[r²SCAN+rVV10] W2VReS8 (space group Pmm2), As substituting for S (site 4 of 4), 1 in 16: computed largest eigenvalue gap in the neighborhood of the Fermi level = 0.565 eV, computed energy of the lowest unoccupied state relative to the highest occupied state = 0.000 eV